Calculated properties

* Li2SiO3 (Cmc21), neutral Li-on-Si antisite, 36-atom cell: MS2 net magnetic moment of the simulation cell (spin only) 3 μB, largest local spin magnetic moment μ_spin 0.755 μB
* rhombohedral GeBi₂Te₄ (R3̄m), rhenium-on-bismuth substitution, 1 in 8: DFT (PBEsol) net magnetic moment of the simulation cell (spin only) 2 μB, largest local spin magnetic moment μ_spin 1.446 μB
* chalcopyrite CdGeAs₂ (I4̄2d), rhenium-on-germanium substitution, 1 in 8: AM05 (remark: doubtful) net magnetic moment of the simulation cell (spin only) 0.116 μB, largest local spin magnetic moment μ_spin 0.050 μB
* orthorhombic BaSrTa₂O₇ (Immm), fluorine-on-oxygen substitution (site 4 of 5), 1 in 28: MS1 (remark: doubtful: the moment doesn't fit the electron count, so bands are partly filled on this k-mesh) net magnetic moment of the simulation cell (spin only) 0.555 μB, largest local spin magnetic moment μ_spin 0.131 μB
* monoclinic CdZnSiO₄ (Cm), gold-on-zinc substitution (3-fold site), 1 in 4: DFT (PBEsol) net magnetic moment of the simulation cell (spin only) 0.921 μB, largest local spin magnetic moment μ_spin 0.312 μB
* double perovskite Sr2AlTaO6 (Fm-3m), Pt substituting for Al, 1 in 4: DFT (PBEsol) (remark: doubtful) net magnetic moment of the simulation cell (spin only) 0.406 μB, largest local spin magnetic moment μ_spin 0.235 μB
* CsNO2 (P3121), Ge substituting for N, 5.56% Ge: DFT (PBEsol) net magnetic moment of the simulation cell (spin only) 1 μB, largest local spin magnetic moment μ_spin 0.212 μB
* wolframite-type ScTaO₄, iridium-on-tantalum substitution, 25% Ir: r²SCAN+rVV10 net magnetic moment of the simulation cell (spin only) 2 μB, largest local spin magnetic moment μ_spin 0.925 μB
* Co2B (I4/mcm), Sb substituting for Co, 1 in 16: r2SCAN meta-GGA (remark: doubtful: two programs disagree under PBEsol) net magnetic moment of the simulation cell (spin only) 16.99 μB
* tetragonal V₂CoNiSi₂ (P4̄m2), neutral cobalt-on-silicon antisite defect, 24-atom cell: DFT (PBEsol) (remark: doubtful) net magnetic moment of the simulation cell (spin only) 1.028 μB, largest local spin magnetic moment μ_spin 1.166 μB
* tetragonal InGaAl₂N₄ (I4̄2m), magnesium-on-aluminum substitution, 1 in 8: DFT (PBEsol) (remark: doubtful) net magnetic moment of the simulation cell (spin only) 0.261 μB, largest local spin magnetic moment μ_spin 0.036 μB
* rhombohedral Hf₃Cr₂C₂N₃ (R3m), phosphorus-on-nitrogen substitution (site 1 of 3), 1 in 12: HSE06 hybrid DFT (remark: doubtful) net magnetic moment of the simulation cell (spin only) 19.77 μB